Y on Si's site in β-Si3N4 in P63/m (charge -2, spin 1/2, about Cs symmetry, nucleus: Si with 4 N at 1.62 to 1.76 Å, 3.07 Å from the atom with the most spin, mean of 2 alike) was studied in r²SCAN on HSE06 geometries (remark: this charge is never the stable one; the isotropic part lacks core polarization), where its isotropic part of the ²⁹Si hyperfine tensor equals -61.0 MHz and its b(²⁹Si) (A∥ = a + 2b) equals -2.58 MHz.
crystalline Si₃Ge (P-4m2) with 3.8×10²⁰ cm⁻³ of B impurities at 3.12% Ge-site occupancy (ordered alloy, periodic array of neutral dopants, at the undoped r2SCAN lattice) was studied in r2SCAN (remark: the same calculation in HSE06 missed its lab check), where its relative spin-orbit correction to the hole conductivity mass (host bands held rigid, equal hole density) equals 8 %.